Computed values

CuCo$_{3}$(PO$_{4}$)$_{4}$ [No. 6]
functional: r2SCAN+U
remark: may be too low, without LO-TO splitting
maximum phonon frequency: 1174 cm-1

La3UO6Cl3 [P63/m]
functional: r²SCAN
maximum phonon frequency: 704 cm-1
average phonon frequency ⟨ω⟩: 253 cm-1
equivalent Debye temperature for the first phonon frequency moment: 485 K
maximum phonon gap width Δω$_{max}$: 95 cm-1
energy of zero-point lattice vibrations: 47.0 meV per atom
gravimetric heat capacity at constant volume (298 K): 0.325 J g⁻¹ K⁻¹

Zr$_{2}$Al$_{4}$C$_{5}$ [No. 166]
functional: r²SCAN
maximum phonon frequency: 813 cm-1
average phonon frequency ⟨ω⟩: 434 cm-1
equivalent Debye temperature for the first phonon frequency moment: 833 K
maximum phonon gap width Δω$_{max}$: 17 cm-1
energy of zero-point lattice vibrations: 80.7 meV per atom
gravimetric heat capacity at constant volume (298 K): 0.543 J g⁻¹ K⁻¹

Sr$_{2}$BN$_{2}$I [No. 11]
functional: r²SCAN
maximum phonon frequency: 1773 cm-1
highest zone-center longitudinal optical phonon frequency: 1773 cm-1
average phonon frequency ⟨ω⟩: 349 cm-1
equivalent Debye temperature for the first phonon frequency moment: 669 K
maximum phonon gap width Δω$_{max}$: 635 cm-1
energy of zero-point lattice vibrations: 64.9 meV per atom

Ba$_{2}$AgPtO$_{6}$ [No. 87]
functional: r²SCAN
remark: may be too low, without LO-TO splitting
maximum phonon frequency: 587 cm-1

MgZnV$_{4}$O$_{10}$ [No. 38]
functional: r2SCAN+U
maximum phonon frequency: 1073 cm-1
highest zone-center longitudinal optical phonon frequency: 1070 cm-1
average phonon frequency ⟨ω⟩: 399 cm-1
equivalent Debye temperature for the first phonon frequency moment: 766 K
maximum phonon gap width Δω$_{max}$: 196 cm-1
energy of zero-point lattice vibrations: 74.2 meV per atom

matteuccite (NaHSO$_{4}$·H$_{2}$O)
functional: r²SCAN
maximum phonon frequency: 3632 cm-1
highest zone-center longitudinal optical phonon frequency: 3632 cm-1
average phonon frequency ⟨ω⟩: 827 cm-1
equivalent Debye temperature for the first phonon frequency moment: 1586 K
maximum phonon gap width Δω$_{max}$: 1308 cm-1
energy of zero-point lattice vibrations: 153.8 meV per atom

CaAl2Si2-type BaMg$_{2}$As$_{2}$
functional: r2SCAN+rVV10
maximum phonon frequency: 306 cm-1
highest zone-center longitudinal optical phonon frequency: 305 cm-1
average phonon frequency ⟨ω⟩: 168 cm-1
equivalent Debye temperature for the first phonon frequency moment: 322 K
maximum phonon gap width Δω$_{max}$: 25 cm-1
energy of zero-point lattice vibrations: 31.2 meV per atom

SrAl2Te2Se2 [Cccm]
functional: r2SCAN+rVV10
maximum phonon frequency: 415 cm-1
average phonon frequency ⟨ω⟩: 165 cm-1
equivalent Debye temperature for the first phonon frequency moment: 317 K
maximum phonon gap width Δω$_{max}$: 69 cm-1
energy of zero-point lattice vibrations: 30.7 meV per atom
gravimetric heat capacity at constant volume (298 K): 0.293 J g⁻¹ K⁻¹

La$_{3}$Cu$_{3}$Bi$_{4}$ [No. 220]
functional: r2SCAN+rVV10
maximum phonon frequency: 163 cm-1
highest zone-center longitudinal optical phonon frequency: 163 cm-1
average phonon frequency ⟨ω⟩: 105 cm-1
equivalent Debye temperature for the first phonon frequency moment: 201 K
maximum phonon gap width Δω$_{max}$: 7 cm-1
energy of zero-point lattice vibrations: 19.5 meV per atom

Eu(CH3ON)2(HCO2)3 [C2]
functional: r²SCAN
maximum phonon frequency: 3559 cm-1
highest zone-center longitudinal optical phonon frequency: 3559 cm-1
average phonon frequency ⟨ω⟩: 981 cm-1
equivalent Debye temperature for the first phonon frequency moment: 1883 K
maximum phonon gap width Δω$_{max}$: 1222 cm-1
energy of zero-point lattice vibrations: 182.5 meV per atom

SrGeSeO$_{6}$ [No. 149]
functional: r²SCAN
maximum phonon frequency: 762 cm-1
highest zone-center longitudinal optical phonon frequency: 762 cm-1
average phonon frequency ⟨ω⟩: 413 cm-1
equivalent Debye temperature for the first phonon frequency moment: 793 K
maximum phonon gap width Δω$_{max}$: 39 cm-1
energy of zero-point lattice vibrations: 76.9 meV per atom